LAK run on Ge2HfZrO6 (P4/mmm) (remark: doubtful: it includes the strain energy of another functional's geometry) finished: E_form = -2.3 eV atom⁻¹
PBE run on Mn6CuAlC2 (P4/mmm) (remark: doubtful: it includes the strain energy of another functional's geometry) finished: E_form = -0.1 eV atom⁻¹